DFT results

Task: estimate the HSE06 on r2SCAN geometries result for a Ga atom (bonded to 4 O; 3.67 Å from the defect) at an O vacancy holding one H (charge -1; as H on metal; the missing O was bonded to 1 In, 1 Ga and 1 Zn; nearest metals In at 1.6 Å, Ga at 1.7 Å, Zn at 2.5 Å, Zn at 2.7 Å and Ga at 3.7 Å) in InGaZnO4 with an amorphous structure (remark: such values missed their lab check; a learned potential made the glass; metals trap two of the electrons, and in HSE06 such forms are almost never as stable as charge +1).
Answer: gallium-71 quadrupolar coupling C_Q -13.7 MHz